LiBF4 [I-42m]
functional: r²SCAN
ΔEf: -3.15 eV/atom
measured: LiBF4 (P3121): formation enthalpy = -1838.4 kJ/mol, or -3.1756 eV/atom (298 K)

Li2Sb [Pmmn]
functional: r²SCAN
D_calc: 3.84 g/cm^3
E_hull (compound itself excluded from the hull): -2 meV per atom
energy of cohesion: 2.56 eV/atom
total DOS at the Fermi energy: 0.14 per eV per atom
measured: Li2Sb (Mg2Ga type, P-62c): density = 3.79 g/cm³ (directly measured density)